{"compound": "LiNbO3-type lead nickelate", "system": "(01-15) surface", "method": "r2SCAN", "surface energy [J/m2]": 1.16}
{"compound": "tetragonal Ba4Mn2ScSbO10F", "space_group": "#109", "system": "(103) surface", "method": "r2SCAN", "remark": "may be polar", "surface energy [J/m2]": 1.00}
{"compound": "tetragonal ZrNbFe4Sn2", "space_group": "#123", "system": "(110) surface", "method": "r2SCAN+rVV10", "surface energy [J/m2]": 2.07}
{"compound": "tetragonal PbZr2O2", "space_group": "#139", "system": "(102) surface", "method": "PBEsol", "surface energy [J/m2]": 1.08}
{"compound": "hexagonal Zr3Os3BeSi2", "space_group": "#189", "system": "(10-11) surface", "method": "r2SCAN", "surface energy [J/m2]": 2.73}
{"compound": "cubic Ta2Os3IrAl2", "space_group": "#224", "system": "(110) surface", "method": "r2SCAN", "surface energy [J/m2]": 2.38}
{"compound": "cubic lanthana", "space_group": "#206", "system": "(111) surface", "method": "r2SCAN", "surface energy [J/m2]": 0.75}
{"compound": "trigonal PbGe2O6", "space_group": "#150", "system": "(01-11) surface", "method": "r2SCAN", "surface energy [J/m2]": 1.04}
{"compound": "tetragonal Zr2Ir3Pt3", "space_group": "#99", "system": "(111) surface", "method": "r2SCAN", "surface energy [J/m2]": 2.56}
{"compound": "FeSi", "space_group": "P21/c", "system": "(10-4) surface", "method": "r2SCAN", "surface energy [J/m2]": 2.06}
{"compound": "tetragonal Ti4Mn2InAl", "space_group": "#115", "system": "(111) surface", "method": "r2SCAN", "surface energy [J/m2]": 2.01}
{"compound": "monoclinic TlCaCd4O(OH)6F5", "space_group": "#6", "system": "(20-1) surface", "method": "r2SCAN+rVV10", "surface energy [J/m2]": 0.69}
{"compound": "Heusler Pd2TiSn", "space_group": "Fm-3m", "system": "(111) surface", "method": "r2SCAN", "surface energy [J/m2]": 1.37}
{"compound": "orthorhombic Mg2TcO4", "space_group": "#44", "system": "(001) surface", "method": "r2SCAN", "surface energy [J/m2]": 1.32}
{"compound": "orthorhombic Rb3AsTeSeS2", "space_group": "#62", "system": "(111) surface", "method": "r2SCAN", "surface energy [J/m2]": 0.19}
{"compound": "monoclinic MoTc2B2", "space_group": "#12", "system": "(001) surface", "method": "PBEsol", "surface energy [J/m2]": 2.96}